Simulation summary

With HSE12, we obtain for a sheet of Ge8Se3STe4 (remark: doubtful: it includes the strain energy of another functional's geometry) an alloy formation energy referenced to the corresponding Ge2SeTe and Ge2STe sheets of -0.036 meV/atom.